- β-Si3N4 [P63/m], Si on N's site next to interstitial O, charge 0, spin 1/2, on the N site with 3 Si at a mean 1.74 Å, about C1 symmetry: PBEsol on HSE06 geometries (remark: this charge is never the stable one) total nitrogen spin population 0.25 electrons, total oxygen spin population 0.05 electrons, total silicon spin population 0.70 electrons